clean (111) surface of palladium, C atom (in C6H18N3Ti; bonded to 3 H and N; one of 6 alike) of the adsorbed product of the step Ti(NMe2)4 → Ti(NMe2)3* + NMe2*, coverage = 0.95/nm2 by RPBE ΔSCF on r2SCAN+rVV10 geometries (remark: not checked against measurements; the product may have lower forms) -> core-level C 1s binding-energy shift (relative to C bonded to 3 H and N in gaseous Ti(NMe2)4, a mean over 8 such atoms, after adding the adsorbate-free surface's work function) -0.44 eV
bare θ-TaN(0001), ending in Ta, C atom (in C5HF6O2; bonded to H and 2 C, and to 2 Ta of the surface) of reacted hexafluoroacetylacetone (enol) (split into C5HF6O2 (on Ta) and H (on Ta)), coverage = 1.12/nm2 by r2SCAN ΔSCF on r2SCAN+rVV10 geometries (remark: not checked against measurements; the surface is metastable, as it has a lower form; other products may be lower) -> core-level C 1s binding-energy shift (relative to C bonded to H and 2 C in gaseous Hhfac, after adding the adsorbate-free surface's work function) -2.00 eV, initial-state part of the C 1s shift (relative to C bonded to H and 2 C in gaseous Hhfac, after adding the adsorbate-free surface's work function) 0.98 eV, final-state (screening) part of the C 1s shift (relative to C bonded to H and 2 C in gaseous Hhfac, after adding the adsorbate-free surface's work function) -2.98 eV
α-cristobalite SiO2(101) with 4.9 single silanols per nm², C atom (in a molecule with no bond to the surface; bonded to 3 H and C) of intact adsorbed (1,5-cyclooctadiene)(ethylcyclopentadienyl)iridium, coverage 0.61 per nm² by HSE06 ΔSCF on r2SCAN+rVV10 geometries (remark: not checked against measurements) -> core-level C 1s binding-energy shift (relative to C bonded to 3 H and C in gaseous Ir(EtCp)(cod)) 0.10 eV
fluorinated w-ZnO(10-10), 11.9 F nm⁻², C atom (bonded to H and 2 C) of intact adsorbed hexafluoroacetylacetone (enol), coverage = 0.75/nm2 by PBEsol ΔSCF on r2SCAN+rVV10 geometries (remark: not checked against measurements; the surface is metastable, as it has a lower form; at best metastable, as a reacted form is lower; a bond of the surface opens; less sure, as electrons probably drifted into a level that the hole pulls down) -> C 1s core-electron binding energy shift (ΔCEBE) relative to C bonded to H and 2 C in the free Hhfac molecule 0.00 eV
clean (110) surface of InP, C atom (in C2H6Al; bonded to 3 H and Al; C-Al 1.95 Å) of the adsorbed product of the step AlMe3 → AlMe2* + Me*, coverage = 0.68/nm2 by r2SCAN ΔSCF on r2SCAN+rVV10 geometries (remark: not checked against measurements; the product may have lower forms) -> C 1s XPS chemical shift vs. gas-phase Al(CH3)3 (its C bonded to 3 H and Al) -1.18 eV, C 1s core-level shift in the initial-state approximation, referenced to C bonded to 3 H and Al in gaseous Al(CH3)3 0.41 eV, C 1s CLS final-state contribution (ref. C bonded to 3 H and Al, gaseous TMA) -1.59 eV
Pt(111)-(2×2) with 0.25 ML of O in fcc sites, C atom (in C10H9Ru; bonded to 2 C and Ru, and to Pt of the surface) of the adsorbed product of the step RuCp2 → C10H9Ru* + H* (RuCp2 dissociates at a C-H bond of a ring), coverage = 0.94/nm2 by RPBE ΔSCF on r2SCAN+rVV10 geometries (remark: not checked against measurements; the program warned about the relaxation's electronic state; the product may have lower forms) -> C 1s CLS (reference: C bonded to H, 2 C and Ru in RuCp2 gas, adsorbate-free surface WF added) -0.13 eV
bare, unpassivated (001) surface of the C54 polymorph of TiSi$_{2}$, C atom (in C6MoO5; bonded to Mo, and to 2 Si and 2 Ti of the surface) of reacted Mo(CO)6 (split into C6MoO5 (on Si and Ti) and O (on Si and Ti)), coverage = 0.64/nm2 by PBEsol ΔSCF on r2SCAN+rVV10 geometries (remark: not checked against measurements; the thin slab distorts; the surface is metastable, as it has a lower form; other products may be lower) -> C 1s core-level shift (work function of the adsorbate-free surface added) with respect to C bound to O and Mo in gaseous molybdenum hexacarbonyl -6.44 eV
monoclinic HfO$_{2}$(-111) hydroxylated to 2.3 bridged and 2.3 terminal OH groups/nm², C atom (in C8H19HfO3; bonded to O and 3 C; one of 2 alike) of the adsorbed product of the step O-Hf(OtBu)3* + H2O → O-Hf(OH)(OtBu)2* + tBuOH (earlier: Hf(OtBu)4 binds at O-H and loses OtBu as tBuOH), coverage = 0.76/nm2 by r2SCAN ΔSCF on r2SCAN+rVV10 geometries (remark: not checked against measurements; the product may have lower forms) -> core-level C 1s binding-energy shift (relative to C bonded to O and 3 C in gaseous Hf(OtBu)4) 0.18 eV, initial-state part of the C 1s shift (relative to C bonded to O and 3 C in gaseous Hf(OtBu)4) 0.88 eV, final-state (screening) part of the C 1s shift (relative to C bonded to O and 3 C in gaseous Hf(OtBu)4) -0.70 eV
clean (110) surface of tungsten, C atom (in C6H6N; bonded to H and 2 C, and to W of the surface; C-C 1.43 to 1.46 Å, C-surface W 2.49 Å) of the adsorbed product of the step aniline → NHPh* + H* (aniline dissociates at a bond to H), coverage = 0.88/nm2 by RPBE ΔSCF on r2SCAN+rVV10 geometries (remark: not checked against measurements; the product may have lower forms) -> core-level C 1s binding-energy shift (relative to C bonded to H and 2 C in gaseous aniline, C-C 1.39 to 1.40 Å, after adding the adsorbate-free surface's work function) -0.60 eV
hydroxylated m-ZrO$_{2}$(-111) at a bridging OH coverage of 4.5 nm⁻², C atom (bonded to 2 C and F, and to Zr of the surface) of intact adsorbed hexafluorobutadiene, coverage = 0.75/nm2 by HSE06 ΔSCF on r2SCAN+rVV10 geometries (remark: not checked against measurements) -> C 1s core-level shift (CLS) vs. C bonded to 2 C and F in gas-phase C$_{4}$F$_{6}$ -3.64 eV
half-monolayer (2×1) phase of O in triply coordinated sites on Mo(110), C atom (in C6H14N; bonded to H, N and 2 C; C-N 1.49 Å, C-C 1.53 to 1.54 Å) of the adsorbed product of the step SiH3(NiPr2) → SiH3* + NiPr2*, coverage = 0.89/nm2 by PBEsol ΔSCF on r2SCAN+rVV10 geometries (remark: not checked against measurements; the product may have lower forms) -> core-level C 1s binding-energy shift (relative to C bonded to H, N and 2 C in gaseous SiH3(NiPr2), after adding the adsorbate-free surface's work function) -1.03 eV
bare zinc-blende ZnS(110), C atom (bonded to H and 2 C; one of 5 alike) of intact adsorbed aniline, coverage = 0.82/nm2 by PBEsol ΔSCF on r2SCAN+rVV10 geometries (remark: not checked against measurements) -> C 1s XPS chemical shift vs. C bonded to H and 2 C in gaseous aniline, mean of 5 such atoms 0.17 eV
Ir(111)-(2×2) with 0.25 ML of O in fcc sites, C atom (bonded to 3 H and N; one of 8 alike) of intact adsorbed Hf(NMe2)4, coverage = 0.98/nm2 by RPBE ΔSCF on r2SCAN+rVV10 geometries (remark: not checked against measurements) -> core-level C 1s binding-energy shift (relative to C bonded to 3 H and N in gaseous Hf(NMe2)4, a mean over 8 such atoms, after adding the adsorbate-free surface's work function) -0.92 eV
clean (100) surface of copper, C atom (bonded to 2 C and N, and to Cu of the surface) of intact adsorbed aniline, coverage = 0.99/nm2 by PBEsol ΔSCF on r2SCAN+rVV10 geometries (remark: not checked against measurements) -> core-level C 1s binding-energy shift (relative to C bonded to N and 2 C in gaseous aniline, after adding the adsorbate-free surface's work function) -0.87 eV
clean (0001) surface of ruthenium, C atom (bonded to 3 H and N; one of 4 alike) of intact adsorbed Hf(NEtMe)4, coverage = 0.63/nm2 by PBEsol ΔSCF on r2SCAN+rVV10 geometries (remark: not checked against measurements) -> core-level C 1s binding-energy shift (relative to C bonded to 3 H and N in gaseous Hf(NEtMe)4, a mean over 4 such atoms, after adding the adsorbate-free surface's work function) -0.31 eV
clean (110) surface of InAs, C atom (in C2H5Zn; bonded to 3 H and C) of the adsorbed product of the step ZnEt2 → ZnEt* + Et*, coverage = 0.64/nm2 by HSE06 ΔSCF on r2SCAN+rVV10 geometries (remark: not checked against measurements; the product may have lower forms) -> ΔBE(C 1s) relative to the C bonded to 3 H and C in gaseous diethylzinc -0.81 eV